- a single Hf adatom at a B step (with a triangular microfacet) of Al(111): r²SCAN+rVV10 (remark: this method missed its lab check on metal adatoms; the adatom is metastable, as it's lower once it enters or rearranges the surface) adsorption energy at the step's foot, from the free atom (negative if bound) -5.362 eV
- a single Cu adatom at a B step (with a triangular microfacet) of Ag(111): DFT-PBEsol (remark: the same calculation in r2SCAN+rVV10 missed its lab check on metal adatoms) adsorption energy at the step's foot, from the free atom (negative if bound) -3.371 eV